When rhombohedral SrMg(CO3)2 in R-3 is calculated with r2SCAN, the r2SCAN gap without the coupling is 5.73 eV.

We ran r2SCAN on Sr3Ga3SbSi2O14 in P321 and found that its r2SCAN gap without the coupling is 4.39 eV.

When monoclinic PbO2 in C2/m is calculated with r2SCAN, the r2SCAN gap without the coupling is 0.07 eV. Experimentally, PbO2 (β, P42/mnm) has an optical gap of 1.7 eV.

We ran r2SCAN on trigonal NaScF4 in P31 and found that its r2SCAN gap without the coupling is 7.00 eV.

We ran r2SCAN on monoclinic YScBr6 in C2 and found that its r2SCAN gap without the coupling is 3.43 eV.

We ran r2SCAN on Ga4Al2O9 in P-3c1 and found that its r2SCAN gap without the coupling is 4.49 eV.

When monoclinic SrCa2CdBr8 in P2/m is calculated with r2SCAN, the r2SCAN gap without the coupling is 3.81 eV.

When SrHfSi3O9 in P-6c2 is calculated with r2SCAN, the r2SCAN gap without the coupling is 5.40 eV.

When alpha-LiUO2(PO4) is calculated with r2SCAN, the r2SCAN gap without the coupling is 2.50 eV.

When rhombohedral SnSb6Te10 in R-3m is calculated with r2SCAN, the r2SCAN gap without the coupling is 0.29 eV.

When Rb2SrThSe4 in P2/m is calculated with r2SCAN, the r2SCAN gap without the coupling is 2.39 eV.

We ran r2SCAN on rhombohedral AgPF6 in R-3 and found that its r2SCAN gap without the coupling is 4.01 eV.

When AsN2H6 in P-1 is calculated with r2SCAN, the r2SCAN gap without the coupling is 0.35 eV.

We ran r2SCAN on monoclinic CsNbOBr4 in C2 and found that its r2SCAN gap without the coupling is 2.15 eV.

When orthorhombic LaCuSnS3 in Pnma is calculated with r2SCAN, the r2SCAN gap without the coupling is 1.09 eV.

We ran r2SCAN on orthorhombic CsLiTiF6 in Pbcn and found that its r2SCAN gap without the coupling is 5.48 eV.